Li2MnSnS4 (space group Pna21) / r2SCAN meta-GGA / energy above hull: 0.0 meV/atom / cohesive energy: 3.77 eV/atom / density: 2.97 g/cm³ / formation energy with spin-orbit coupling: -1.082 eV/atom; vs experimental value: density 2.981 g/cm³ (α, orthorhombic, calculated from X-ray cell)
KCuS (space group Pnma) / r2SCAN+rVV10 / nearest neighbours (Cu–S): 2.14 Å / nearest neighbours (K–S): 3.12 Å
Li3LaNp2S6 (space group C2/m) / r2SCAN meta-GGA / theoretical least direct gap: 0.97 eV / theoretical band gap with spin-orbit coupling: 0.73 eV
Sr3LaAg4 (space group P4/mmm) / r2SCAN meta-GGA / plasma frequency: 4.28 eV / rms Fermi velocity: 4.93 ×10⁵ m/s / resistivity times mean free path: 14.2 ×10⁻¹⁶ Ω m² / lowest plasma frequency: 3.86 eV / highest plasma frequency: 4.47 eV / resistivity times mean free path along best axis: 12.7 ×10⁻¹⁶ Ω m²
Tl2Np2TiS6 (space group C2/m) / r2SCAN+rVV10 / site moments (Np): 3.46 μB / site moments (Ti): 0.38 μB
Cl2PdS (space group P-1, #2) / r2SCAN+rVV10 shifted to the HSE06 gap / refractive index at long wavelengths: 2.44 / electronic permittivity: 5.95 / refractive index at 589 nm: 2.68 / birefringence at long wavelengths: 0.400 / birefringence at 589 nm: 0.497 / onset of direct absorption at 1 per μm: 2.63 eV
CS4Sc8Se3 (space group R-3m, #166) / r2SCAN meta-GGA / reflectance (450 nm): 24 % / reflectance (550 nm): 21 % / reflectance (633 nm): 38 % / reflectance (650 nm): 40 %
Ni2PtSe4 (space group P-1) / r2SCAN meta-GGA / elastic constant (C24): -16.7 GPa / elastic constant (C25): -0.4 GPa / elastic constant (C26): -17.2 GPa / elastic constant (C34): -2.9 GPa / elastic constant (C35): 22.2 GPa / elastic constant (C36): 0.8 GPa
NiO8Rb6Si2 (space group P-1, #2) / HSE06 hybrid DFT / theoretical least direct gap: 4.37 eV / theoretical band gap with spin-orbit coupling: 4.34 eV
clinopyroxene FeGe2NaO6 / HSE06 hybrid DFT / theoretical band gap: 4.18 eV
AsTe2Y3 (space group Immm, #71) / r2SCAN+rVV10 / permittivity at 633 nm (ε1): 2.4 / permittivity at 633 nm (ε2): 3.4
Nb12PdAl3 (space group Pmmm) / r2SCAN meta-GGA / colour CIELAB (L*): 83 / colour CIELAB (a*): 1 / colour CIELAB (b*): 4 / colour CIELAB (C*): 4
NiPO4 (space group P21/c) / r2SCAN+U / mean spins with what they induce (Ni): 3 μB
Sb3Te (space group Cmcm, #63) / r2SCAN+rVV10 / electrons per atom (filled shells, Te 5p): 4.1 / band centre from the Fermi level (filled shells, Te 5p): -3.54 eV
Tl2Pu3TeO12 (space group P-1) / r2SCAN+U / energy above hull: 191 meV/atom / density: 7.04 g/cm³
ZrPd2 (space group I4/mmm) / r2SCAN meta-GGA / bulk modulus: 162 GPa